Computed values

TiCrO4 [Cmmm] / DFT-PBEsol / density of states N(E) averaged over approximately EF ± 0.2 eV 0.303 states/eV per atom / spin polarization near EF 100 % / largest local spin magnetic moment μ_spin 1.685 Bohr magnetons
PdNiGe2 [P21/m], (010) facet, 5.3 Å film / DFT-PBE / density of states N(E) averaged over approximately EF ± 0.2 eV 0.457 states/eV per atom